Relaxed structures from a DFT study of an interstitial O2 molecule in amorphous Ga-Zn oxide (Ga:Zn = 1:1)

They can include metastable forms and reference structures, such as a clean host or a free molecule. Learned potentials proposed many of the starting structures, and made any amorphous part.

A periodic cell (Ga36O92Zn36, net moment 2 μB), relaxed in r2SCAN:
164
Lattice="12.6413 0 0 0 12.6413 0 0 0 12.6413" pbc="T T T"
O 11.225 1.396 0.06
Zn 2.696 6.386 0.092
O 7.957 12.045 0.163
Ga 10.437 2.972 0.354
O 5.629 9.854 0.392
Zn 8.877 7.835 0.55
O 3.928 2.666 0.584
O 11.462 4.503 0.674
Ga 4.208 10.982 0.917
O 8.901 5.644 0.992
Ga 11.535 9.326 1.105
Zn 12.225 0.268 1.209
O 6.379 4.457 1.163
Zn 7.659 1.007 1.271
O 11.049 11.2 1.326
Zn 2.63 1.266 1.433
O 2.362 7.69 1.377
O 10.818 7.626 1.542
O 9.079 2.777 1.641
Zn 7.224 10.884 1.577
O 1.339 12.392 1.551
Ga 5.315 3.054 1.728
Zn 6.282 8.289 1.661
Ga 10.875 5.851 1.95
O 8.053 9.113 1.873
Ga 8.033 4.401 2.095
O 5.511 11.759 2.125
O 0.329 9.444 2.423
O 6.63 2.031 2.585
O 1.463 2.623 2.571
O 3.293 10.412 2.568
Ga 1.512 10.91 2.572
O 0.007 5.8 2.725
Zn 3.498 8.408 2.836
O 8.436 12.203 2.764
Ga 10.225 11.793 2.921
O 11.319 0.666 3.086
Zn 0.812 7.561 3.082
O 3.6 1.019 3.162
Zn 10.161 2.235 3.163
Ga 0.65 4.159 3.183
O 9.858 4.929 3.247
O 5.33 7.918 3.217
O 4.453 3.602 3.37
Zn 8.968 9.021 3.573
Ga 4.645 12.265 3.639
O 7.211 4.872 3.697
Ga 2.858 2.623 3.876
O 10.418 10.3 3.907
O 11.823 3.231 4.075
Ga 7.062 1.788 4.316
O 2.448 7.501 4.257
O 0.959 11.413 4.324
O 2.054 4.355 4.424
Zn 7.622 11.494 4.41
Zn 12.593 1.387 4.512
O 9.63 7.492 4.467
Zn 12.19 10.053 4.485
O 8.895 1.83 4.575
Ga 5.654 4.37 4.569
Zn 8.437 5.991 4.643
O 7.341 9.661 4.57
O 6.176 0.174 4.8
Ga 10.73 4.518 4.826
Ga 6.148 8.328 4.831
Ga 2.943 5.873 4.961
O 12.617 8.298 5.099
O 1.914 1.557 5.258
O 3.839 11.704 5.31
O 4.692 5.619 5.489
Ga 2.061 12.296 5.487
O 6.366 2.948 5.553
O 11.642 5.863 5.629
Ga 10.946 7.667 5.696
O 7.164 7.001 5.754
O 8.955 11.815 5.767
Ga 9.671 0.854 5.95
O 11.484 0.909 6.061
O 9.295 4.426 6.062
Zn 1.586 8.194 6.245
O 4.999 8.461 6.245
Zn 5.272 0.063 6.49
O 2.138 6.2 6.63
Zn 4.135 10.061 6.607
O 10.787 9.459 6.728
Zn 7.799 3.176 6.899
Ga 9.245 10.501 6.986
Zn 0.282 5.842 7.057
Zn 5.41 6.71 7.085
O 2.326 9.751 7.093
O 1.433 12.451 7.214
Zn 2.522 1.941 7.254
O 9.906 7.005 7.293
Ga 8.146 7.541 7.265
O 8.812 1.597 7.383
O 3.548 3.581 7.447
Ga 10.175 5.195 7.55
O 7.934 9.318 7.592
Zn 12.347 1.05 7.737
O 4.324 1.019 7.849
O 11.823 4.463 7.916
O 5.309 11.12 7.884
Ga 2.987 5.186 7.984
O 0.253 7.608 8.035
Ga 11.736 9.02 8.274
Ga 1.672 10.973 8.3
O 1.03 2.211 8.428
O 6.63 3.592 8.397
O 7.035 6.616 8.397
O 9.333 11.519 8.506
O 4.244 6.324 8.631
Zn 4.893 2.842 8.671
Zn 6.422 9.734 8.77
Ga 9.252 0.658 8.918
O 9.215 4.576 8.98
O 0.113 10.395 8.987
Ga 0.435 3.747 9.117
Ga 4.457 12.272 9.107
O 10.955 1.433 9.249
Ga 7.394 5.028 9.185
O 1.618 5.147 9.219
O 10.643 8.848 9.715
O 2.832 11.584 9.652
Zn 10.381 3.258 9.821
Zn 0.974 6.986 9.773
O 5.303 8.593 10.081
Zn 9.354 10.271 10.05
O 8.127 1.099 10.247
Ga 4.103 7.2 10.241
O 4.308 2.716 10.526
O 7.412 10.208 10.509
O 5.386 0.04 10.583
O 12.127 3.657 10.677
O 2.422 7.68 10.843
Zn 11.609 0.655 10.935
Zn 12.223 10.62 10.876
O 10.54 11.635 10.918
O 7.228 4.792 11.022
Zn 7.196 12.213 11.037
O 12.27 6.575 11.14
O 1.694 2.055 11.246
Zn 7.524 2.683 11.177
O 9.427 6.896 11.316
Ga 10.969 7.926 11.297
O 0.595 12.239 11.341
Ga 6.339 9.037 11.532
Ga 2.342 11.834 11.498
O 9.406 3.492 11.556
Zn 3.413 3.975 11.646
O 4.308 5.889 11.637
Ga 4.794 1.429 11.806
Ga 8.897 5.284 11.792
Ga 0 4.943 11.911
O 12.541 9.131 12.125
O 1.772 4.787 12.319
O 1.236 2.125 12.369
Zn 6.062 5.712 12.393
Zn 1.782 8.78 12.438
O 10.007 9.268 12.382
O 2.858 10.334 12.401
O 6.449 1.859 12.532
O 6.822 7.528 12.547
O 3.621 0.104 12.592
Zn 9.665 11.252 12.569

A periodic cell (Ga36O92Zn36, net moment 2 μB), relaxed in HSE06:
164
Lattice="12.6413 0 0 0 12.6413 0 0 0 12.6413" pbc="T T T"
Zn 2.69 6.388 0.049
O 11.233 1.407 0.076
O 7.958 12.04 0.176
Ga 10.432 2.975 0.352
O 5.63 9.853 0.4
O 3.943 2.657 0.593
Zn 8.888 7.832 0.551
O 11.457 4.503 0.66
Ga 4.203 10.969 0.924
O 8.903 5.639 0.986
Ga 11.536 9.326 1.1
Zn 12.215 0.272 1.242
O 6.385 4.449 1.159
Zn 7.65 1.005 1.275
O 11.045 11.195 1.344
Zn 2.643 1.245 1.444
O 2.349 7.673 1.362
O 10.838 7.615 1.524
O 9.085 2.787 1.647
Zn 7.221 10.885 1.59
O 1.335 12.384 1.55
Ga 5.318 3.06 1.739
Zn 6.301 8.295 1.664
Ga 10.882 5.846 1.94
O 8.066 9.113 1.874
Ga 8.036 4.408 2.09
O 5.493 11.739 2.146
O 0.325 9.439 2.421
O 3.275 10.375 2.536
O 6.621 2.023 2.591
O 1.474 2.63 2.558
Ga 1.514 10.903 2.568
O 0.008 5.78 2.715
Zn 3.505 8.392 2.829
O 8.435 12.194 2.777
Ga 10.221 11.79 2.933
Zn 0.861 7.532 2.982
O 11.308 0.663 3.1
O 3.609 1.028 3.175
Zn 10.153 2.234 3.175
Ga 0.653 4.148 3.181
O 9.867 4.939 3.242
O 5.335 7.904 3.207
O 4.457 3.605 3.372
Zn 8.965 9.031 3.589
O 7.211 4.883 3.684
Ga 4.673 12.299 3.656
Ga 2.855 2.627 3.867
O 10.42 10.309 3.924
O 11.822 3.239 4.075
O 2.436 7.481 4.228
Ga 7.064 1.801 4.319
O 0.977 11.403 4.316
O 2.057 4.35 4.414
Zn 7.628 11.502 4.435
Zn 12.577 1.398 4.538
O 9.625 7.497 4.477
O 7.314 9.67 4.541
Zn 12.205 10.03 4.453
O 8.891 1.816 4.583
Ga 5.657 4.383 4.56
Zn 8.438 5.988 4.653
O 6.182 0.192 4.815
Ga 10.74 4.537 4.816
Ga 6.144 8.328 4.819
Ga 2.934 5.871 4.953
O 12.605 8.312 5.148
O 1.912 1.554 5.25
O 3.845 11.712 5.305
O 6.38 2.972 5.542
O 4.681 5.616 5.479
Ga 2.065 12.296 5.478
O 11.629 5.871 5.645
O 7.161 7.012 5.747
Ga 10.936 7.677 5.706
O 8.952 11.811 5.795
Ga 9.662 0.849 5.961
O 9.3 4.43 6.045
O 11.469 0.912 6.074
O 4.993 8.465 6.223
Zn 1.577 8.197 6.254
Zn 5.268 0.052 6.505
O 2.13 6.201 6.617
Zn 4.137 10.06 6.614
O 10.761 9.45 6.76
Zn 7.796 3.171 6.911
Ga 9.239 10.5 7.012
Zn 0.27 5.86 7.074
Zn 5.399 6.72 7.073
O 2.335 9.746 7.106
Zn 2.521 1.955 7.246
O 1.432 12.441 7.202
O 9.886 7.001 7.291
Ga 8.133 7.544 7.262
O 8.807 1.59 7.391
O 3.545 3.592 7.464
Ga 10.167 5.197 7.532
O 7.919 9.317 7.592
Zn 12.341 1.038 7.749
O 4.32 1.021 7.855
O 11.808 4.466 7.912
O 5.303 11.125 7.893
Ga 2.98 5.2 7.973
O 0.25 7.613 8.056
Ga 11.737 9.022 8.28
Ga 1.673 10.974 8.295
O 1.017 2.225 8.4
O 6.63 3.594 8.407
O 7.026 6.606 8.382
O 9.319 11.518 8.525
O 4.225 6.343 8.622
Zn 4.888 2.847 8.682
Zn 6.426 9.748 8.789
Ga 9.248 0.655 8.926
O 9.209 4.569 8.958
O 0.115 10.398 8.977
Ga 0.426 3.754 9.096
Ga 4.452 12.28 9.111
Ga 7.398 5.03 9.18
O 1.599 5.157 9.186
O 10.948 1.424 9.261
O 2.83 11.589 9.646
O 10.661 8.854 9.732
Zn 10.383 3.264 9.813
Zn 0.977 6.983 9.786
O 5.309 8.589 10.095
Zn 9.357 10.263 10.064
O 8.121 1.098 10.244
Ga 4.113 7.199 10.239
O 4.319 2.712 10.541
O 7.411 10.208 10.525
O 5.378 0.034 10.587
O 12.129 3.671 10.658
O 2.436 7.665 10.857
Zn 12.219 10.62 10.866
O 10.533 11.63 10.933
Zn 11.598 0.645 10.957
O 7.244 4.801 11.015
Zn 7.192 12.222 11.052
O 1.69 2.048 11.193
Zn 7.526 2.685 11.174
O 12.283 6.582 11.162
O 9.446 6.888 11.319
Ga 10.979 7.923 11.308
O 0.603 12.231 11.324
Ga 6.339 9.039 11.543
Ga 2.345 11.831 11.493
O 9.41 3.494 11.553
O 4.325 5.889 11.631
Zn 3.443 3.974 11.674
Ga 4.799 1.424 11.811
Ga 8.906 5.283 11.79
Ga 0.003 4.939 11.905
O 12.544 9.139 12.129
O 1.231 2.125 12.291
O 1.772 4.78 12.301
Zn 6.079 5.715 12.39
Zn 1.786 8.793 12.435
O 10.017 9.264 12.387
O 2.875 10.334 12.381
O 6.457 1.847 12.524
O 6.831 7.532 12.547
O 3.619 0.101 12.59
Zn 9.668 11.248 12.586

A periodic cell (Ga36O92Zn36, charge -1, net moment 1 μB), relaxed in r2SCAN:
164
Lattice="12.6413 0 0 0 12.6413 0 0 0 12.6413" pbc="T T T"
O 11.284 1.448 0.02
O 7.938 12.017 0.116
Ga 10.409 2.975 0.314
O 5.61 9.826 0.341
Zn 2.71 6.198 0.351
Zn 8.864 7.809 0.533
O 3.882 2.602 0.591
O 11.399 4.534 0.605
Ga 4.195 10.956 0.864
O 8.813 5.606 0.986
Ga 11.531 9.313 1.051
Zn 12.194 0.288 1.198
Zn 7.614 0.98 1.211
O 6.276 4.415 1.159
O 2.299 7.761 1.32
O 11.029 11.194 1.273
Zn 2.59 1.228 1.407
O 10.813 7.598 1.495
Zn 7.21 10.852 1.531
O 1.303 12.36 1.451
O 9.054 2.752 1.592
Zn 6.251 8.263 1.637
Ga 5.234 3.017 1.774
Ga 10.879 5.83 1.945
O 8.034 9.081 1.855
O 2.979 5.102 2.043
Ga 7.948 4.339 2.055
O 5.504 11.741 2.067
O 0.294 9.454 2.388
O 6.64 2.021 2.538
Ga 1.492 10.907 2.513
O 1.42 2.522 2.591
O 3.294 10.456 2.565
O 0.014 5.771 2.708
O 8.405 12.167 2.714
Zn 3.463 8.373 2.805
O 3.743 5.81 2.862
Ga 10.196 11.774 2.868
O 11.281 0.65 3.039
Zn 10.133 2.234 3.131
Zn 0.783 7.568 3.066
O 3.482 0.874 3.156
Ga 0.722 4.143 3.157
O 9.847 4.898 3.216
O 5.326 8.112 3.241
O 4.499 3.332 3.52
Zn 8.973 8.992 3.546
Ga 4.546 12.117 3.577
O 7.177 4.801 3.687
Ga 2.82 2.511 3.914
O 10.399 10.294 3.865
O 11.817 3.208 4.014
Ga 7.022 1.734 4.284
O 2.404 7.56 4.287
O 0.928 11.411 4.266
O 9.637 7.442 4.404
Zn 12.173 10.036 4.428
Zn 7.604 11.484 4.371
Zn 12.584 1.377 4.45
O 8.868 1.773 4.528
O 2.01 4.24 4.515
Ga 5.648 4.296 4.628
Zn 8.431 5.942 4.583
O 7.429 9.648 4.643
O 6.119 0.12 4.738
Ga 10.733 4.478 4.785
Ga 2.98 5.824 4.797
Ga 6.186 8.352 4.853
O 12.573 8.273 5.027
O 1.897 1.484 5.294
O 3.8 11.619 5.306
O 4.693 5.558 5.524
Ga 2.024 12.226 5.483
O 6.403 2.878 5.585
O 11.621 5.824 5.606
O 7.18 6.969 5.701
Ga 10.929 7.631 5.662
O 8.934 11.799 5.742
Ga 9.672 0.828 5.909
O 11.485 0.895 6.011
O 9.295 4.373 6.023
Zn 1.582 8.136 6.149
O 5.07 8.453 6.297
Zn 5.235 0.014 6.438
O 2.156 6.154 6.531
Zn 4.102 10.003 6.605
O 10.756 9.421 6.685
Zn 7.809 3.114 6.928
Ga 9.206 10.456 6.934
Zn 0.314 5.766 6.981
Zn 5.394 6.665 7.071
O 2.296 9.678 7.066
Zn 2.525 1.919 7.231
Ga 8.136 7.491 7.228
O 1.363 12.346 7.199
O 9.894 6.963 7.254
O 8.844 1.555 7.368
O 3.568 3.536 7.43
Ga 10.185 5.155 7.493
O 7.927 9.262 7.59
Zn 12.364 0.989 7.692
O 4.3 0.969 7.811
O 11.824 4.403 7.869
Ga 2.991 5.162 7.889
O 0.197 7.553 7.935
O 5.299 11.077 7.856
Ga 11.698 8.965 8.234
O 7.027 6.539 8.34
Ga 1.651 10.882 8.291
O 1.045 2.142 8.425
O 6.646 3.471 8.478
O 9.338 11.465 8.463
O 4.245 6.253 8.622
Zn 4.862 2.794 8.684
Zn 6.388 9.665 8.733
Ga 9.284 0.597 8.893
O 9.205 4.539 8.924
O 0.094 10.309 8.984
Ga 0.444 3.695 9.069
O 1.604 5.114 9.122
Ga 4.439 12.225 9.068
O 10.969 1.404 9.202
Ga 7.384 4.978 9.168
O 2.83 11.508 9.62
Zn 0.948 6.953 9.671
O 10.584 8.793 9.661
Zn 10.38 3.231 9.768
O 5.301 8.516 10.049
Zn 9.344 10.246 10.018
O 8.147 1.036 10.213
Ga 4.037 7.158 10.217
O 5.371 0.033 10.531
O 4.155 2.639 10.508
O 7.394 10.165 10.479
O 12.135 3.584 10.632
O 2.373 7.795 10.616
Zn 11.651 0.698 10.902
Zn 12.23 10.64 10.857
O 10.549 11.647 10.873
O 7.188 4.781 11.007
O 12.23 6.547 11.038
Zn 7.17 12.171 10.988
Zn 7.519 2.638 11.087
O 0.62 12.29 11.246
O 9.407 6.872 11.333
Ga 10.951 7.909 11.252
O 9.383 3.478 11.502
Ga 6.321 8.981 11.498
Ga 2.334 11.812 11.464
Zn 3.276 3.902 11.607
O 4.204 5.884 11.643
Ga 4.764 1.404 11.782
Ga 12.583 4.925 11.832
Ga 8.846 5.262 11.794
O 12.525 9.111 12.066
O 1.691 4.739 12.244
Zn 1.8 8.685 12.29
O 9.989 9.255 12.347
O 6.436 1.835 12.447
Zn 5.97 5.665 12.373
O 2.811 10.312 12.39
O 6.776 7.479 12.541
Zn 9.656 11.245 12.51
O 3.613 0.069 12.552

A periodic cell (Ga36O92Zn36, charge -1, net moment 1 μB), relaxed in HSE06:
164
Lattice="12.6413 0 0 0 12.6413 0 0 0 12.6413" pbc="T T T"
O 11.296 1.465 0.032
O 7.941 12.01 0.125
Ga 10.409 2.984 0.313
Zn 2.717 6.198 0.331
O 5.606 9.825 0.345
Zn 8.875 7.809 0.533
O 3.897 2.592 0.593
O 11.402 4.537 0.599
Ga 4.189 10.951 0.867
O 8.814 5.602 0.978
Ga 11.533 9.315 1.046
Zn 12.183 0.298 1.226
Zn 7.599 0.97 1.214
O 6.285 4.404 1.151
O 2.288 7.751 1.316
O 11.027 11.193 1.289
Zn 2.592 1.222 1.406
O 1.295 12.361 1.448
O 10.831 7.594 1.485
Zn 7.208 10.848 1.538
O 9.064 2.766 1.597
Zn 6.265 8.268 1.637
Ga 5.24 3.017 1.775
Ga 10.889 5.831 1.938
O 8.043 9.077 1.855
Ga 7.952 4.345 2.047
O 2.99 5.1 2.042
O 5.493 11.726 2.079
O 0.293 9.458 2.384
O 6.636 2.014 2.54
O 3.279 10.444 2.544
Ga 1.491 10.913 2.508
O 1.423 2.53 2.584
O 0.013 5.758 2.712
O 8.404 12.157 2.723
O 3.736 5.795 2.848
Zn 3.46 8.381 2.807
Ga 10.191 11.771 2.877
Zn 0.806 7.556 3.019
O 11.268 0.649 3.052
Zn 10.121 2.233 3.145
O 3.483 0.877 3.156
Ga 0.72 4.136 3.161
O 9.858 4.914 3.212
O 5.322 8.095 3.228
O 4.504 3.326 3.517
Zn 8.968 9 3.562
Ga 4.562 12.141 3.584
O 7.176 4.805 3.671
Ga 2.817 2.513 3.902
O 10.397 10.302 3.878
O 11.814 3.214 4.018
Ga 7.02 1.74 4.284
O 2.397 7.547 4.272
O 0.939 11.405 4.26
O 9.63 7.447 4.418
Zn 12.18 10.022 4.403
Zn 7.61 11.491 4.393
Zn 12.568 1.386 4.475
O 8.86 1.754 4.536
O 2.016 4.236 4.503
Ga 5.649 4.302 4.613
Zn 8.43 5.937 4.591
O 7.396 9.654 4.61
O 6.119 0.13 4.745
Ga 10.743 4.499 4.776
Ga 2.976 5.821 4.793
Ga 6.174 8.347 4.837
O 12.565 8.278 5.046
O 1.898 1.482 5.285
O 3.803 11.624 5.296
O 4.686 5.551 5.513
Ga 2.027 12.227 5.473
O 6.414 2.895 5.571
O 11.613 5.829 5.632
O 7.174 6.978 5.691
Ga 10.924 7.636 5.668
O 8.933 11.791 5.767
Ga 9.663 0.821 5.92
O 11.471 0.895 6.024
O 9.301 4.377 6.005
Zn 1.584 8.136 6.133
O 5.057 8.45 6.273
Zn 5.23 -0.001 6.444
O 2.148 6.151 6.519
Zn 4.102 9.999 6.612
O 10.745 9.413 6.709
Zn 7.803 3.104 6.936
Zn 0.304 5.783 7.014
Ga 9.211 10.453 6.959
Zn 5.383 6.671 7.06
O 2.299 9.674 7.066
Zn 2.524 1.928 7.226
Ga 8.125 7.494 7.219
O 1.364 12.338 7.186
O 9.876 6.96 7.251
O 8.839 1.545 7.375
O 3.56 3.543 7.446
Ga 10.178 5.157 7.477
O 7.917 9.262 7.583
Zn 12.361 0.977 7.702
O 4.299 0.968 7.812
O 11.805 4.399 7.878
Ga 2.985 5.172 7.879
O 5.293 11.077 7.861
O 0.197 7.556 7.96
Ga 11.702 8.966 8.242
O 7.021 6.532 8.323
Ga 1.652 10.882 8.281
O 1.037 2.148 8.408
O 6.639 3.482 8.477
O 9.332 11.464 8.48
O 4.228 6.267 8.614
Zn 4.856 2.796 8.689
Zn 6.397 9.675 8.749
Ga 9.285 0.595 8.903
O 9.197 4.532 8.902
O 0.098 10.314 8.974
Ga 0.439 3.695 9.059
O 1.583 5.121 9.089
Ga 4.435 12.23 9.067
O 10.964 1.4 9.213
Ga 7.387 4.982 9.16
O 2.83 11.51 9.61
Zn 0.953 6.95 9.691
O 10.6 8.799 9.676
Zn 10.387 3.244 9.758
Zn 9.35 10.241 10.032
O 5.304 8.51 10.058
O 8.142 1.035 10.21
Ga 4.046 7.152 10.219
O 5.364 0.023 10.53
O 4.155 2.627 10.515
O 7.393 10.162 10.491
O 12.142 3.593 10.624
O 2.386 7.771 10.644
Zn 12.229 10.646 10.846
Zn 11.655 0.698 10.919
O 10.547 11.65 10.885
O 7.205 4.787 10.997
Zn 7.167 12.178 10.998
Zn 7.529 2.638 11.093
O 12.239 6.551 11.059
O 0.632 12.29 11.225
O 9.424 6.869 11.336
Ga 10.96 7.909 11.261
O 9.391 3.485 11.499
Ga 6.317 8.982 11.504
Ga 2.34 11.813 11.453
Zn 3.289 3.889 11.627
O 4.22 5.875 11.639
Ga 4.766 1.396 11.78
Ga 12.589 4.922 11.83
Ga 8.854 5.265 11.79
O 12.525 9.122 12.067
O 1.694 4.737 12.229
Zn 1.801 8.699 12.295
O 6.44 1.822 12.438
Zn 5.988 5.665 12.365
O 9.998 9.255 12.351
O 2.819 10.318 12.376
O 3.613 0.066 12.547
O 6.78 7.484 12.537
Zn 9.664 11.246 12.524

A periodic cell (Ga36O92Zn36, charge -2), relaxed in r2SCAN:
164
Lattice="12.6413 0 0 0 12.6413 0 0 0 12.6413" pbc="T T T"
O 7.94 12.086 0.135
Ga 10.364 2.93 0.272
O 5.631 9.896 0.324
Zn 2.69 5.988 0.525
Zn 8.857 7.833 0.541
O 11.318 4.528 0.587
O 3.812 2.455 0.683
Ga 4.211 11.006 0.857
O 6.06 4.479 1.074
O 8.664 5.444 1.071
Ga 11.518 9.307 1.061
Zn 12.167 0.291 1.192
Zn 7.494 1.108 1.164
O 2.281 7.649 1.334
O 11.008 11.187 1.275
O 1.271 12.338 1.412
Zn 2.558 1.168 1.452
O 10.78 7.573 1.498
O 9.07 2.675 1.559
Zn 6.264 8.344 1.606
Zn 7.224 10.933 1.556
O 8.052 9.135 1.846
Ga 4.742 3.484 1.859
Ga 7.659 4.103 1.993
O 3.356 4.886 2.012
Ga 10.842 5.798 1.968
O 5.535 11.857 2.047
O 0.314 9.452 2.379
O 6.725 2.337 2.522
Ga 1.526 10.908 2.506
O 3.347 10.611 2.57
O 1.315 2.453 2.728
O 0.022 5.741 2.662
O 8.396 12.191 2.74
Zn 3.562 7.881 2.77
Ga 10.18 11.799 2.865
O 11.266 0.668 3.006
O 3.962 5.788 3.011
Zn 10.094 2.244 3.13
Zn 0.771 7.555 3.085
O 3.34 0.811 3.246
Ga 0.634 4.112 3.233
O 5.364 8.227 3.225
O 9.842 4.942 3.295
Zn 8.971 9.099 3.549
Ga 4.458 12.06 3.528
O 7.091 4.857 3.631
O 4.498 3.209 3.729
O 10.433 10.34 3.883
Ga 2.772 2.466 4.006
O 11.753 3.204 4.061
Ga 7.002 1.836 4.257
Zn 8.395 6.081 4.262
O 2.383 7.507 4.325
O 0.945 11.431 4.259
Zn 12.587 1.369 4.387
O 9.644 7.533 4.367
Zn 12.205 10.048 4.419
Zn 7.568 11.581 4.403
O 8.861 1.783 4.548
O 1.971 4.234 4.532
O 7.427 9.73 4.643
O 6.095 0.222 4.702
Ga 5.655 4.346 4.693
Ga 3.003 5.773 4.772
Ga 6.21 8.412 4.843
Ga 10.658 4.449 4.857
O 12.588 8.274 5.007
O 3.808 11.615 5.337
O 1.9 1.489 5.412
O 11.62 5.829 5.548
Ga 2.028 12.231 5.508
O 6.478 2.954 5.649
O 4.676 5.559 5.625
O 7.214 6.99 5.581
Ga 10.938 7.628 5.63
O 8.946 11.794 5.751
Ga 9.695 0.824 5.899
O 11.512 0.885 5.979
Zn 1.609 8.122 6.134
O 9.373 4.249 6.178
O 5.113 8.487 6.299
Zn 5.23 0.06 6.399
O 2.174 6.105 6.563
Zn 4.121 10.026 6.613
O 10.784 9.383 6.677
Zn 0.335 5.766 6.867
Ga 9.233 10.42 6.904
Zn 7.872 3.066 7
Zn 5.378 6.714 7.076
Ga 8.149 7.453 7.123
O 2.337 9.611 7.099
O 9.909 6.945 7.222
O 1.321 12.255 7.215
Zn 2.584 1.973 7.266
O 8.877 1.484 7.393
O 3.673 3.554 7.483
Ga 10.237 5.161 7.558
O 7.949 9.219 7.553
Zn 12.421 0.96 7.655
O 4.302 0.976 7.803
O 5.341 11.106 7.835
O 11.927 4.493 7.898
Ga 3.046 5.169 7.909
O 0.202 7.499 7.927
O 7.048 6.45 8.21
Ga 11.688 8.902 8.246
Ga 1.656 10.807 8.312
O 1.068 2.157 8.406
O 9.445 11.379 8.449
O 4.243 6.327 8.631
Zn 4.927 2.745 8.736
O 6.789 3.324 8.722
Zn 6.442 9.706 8.704
Ga 9.371 0.503 8.886
O 9.268 4.572 8.994
O 0.107 10.215 9.013
Ga 0.472 3.697 9.092
Ga 4.457 12.223 9.058
O 11.031 1.375 9.178
Ga 7.442 4.994 9.187
O 1.797 4.997 9.325
O 2.875 11.439 9.605
Zn 0.958 6.918 9.656
O 10.561 8.714 9.665
Zn 10.364 3.163 9.805
O 5.314 8.579 10.024
Zn 9.373 10.215 10.045
O 8.263 0.956 10.207
Ga 3.998 7.279 10.196
O 5.369 0.173 10.472
O 4.101 2.731 10.514
O 2.326 7.919 10.522
O 7.411 10.211 10.465
O 12.122 3.578 10.623
Zn 7.444 2.605 10.807
Zn 11.711 0.664 10.879
Zn 12.255 10.589 10.88
O 10.588 11.622 10.877
O 7.161 4.909 10.999
O 12.235 6.519 11.004
Zn 7.122 12.255 11.031
Zn 3.066 4.199 11.067
O 0.665 12.234 11.181
Ga 10.96 7.879 11.278
Ga 2.369 11.746 11.448
O 9.316 3.444 11.477
O 9.449 6.818 11.487
Ga 6.33 9.044 11.481
O 4.105 5.968 11.575
Ga 12.532 4.913 11.849
Ga 4.704 1.53 11.851
Ga 8.789 5.215 11.888
O 12.525 9.054 12.094
O 6.471 1.859 12.278
O 1.637 4.683 12.252
Zn 5.887 5.743 12.293
Zn 1.821 8.611 12.31
O 9.988 9.27 12.334
O 2.8 10.263 12.435
O 3.646 0.017 12.495
O 6.759 7.535 12.521
Zn 9.639 11.283 12.502
O 11.344 1.464 12.608
